(11$\bar{2}$0) 180° domain wall in wurtzite AgI, IDB in the armchair configuration by r2SCAN+rVV10 → average silver bond length within a domain 2.821 Å, ⟨d(Ag)⟩ at the DW 2.848 Å, mean bond length l$_{av}$ of Ag at the top of the barrier to domain-wall motion 2.845 Å